Computed values

Q: What does rVV10 give for alpha-oxygen (O) (remark: doubtful)?
A: The b-axis lattice constant is 3.352 angstrom, the cell parameter along the c axis is 4.241 angstrom and the nearest-neighbor distance averaged over all atoms is 1.228 angstrom.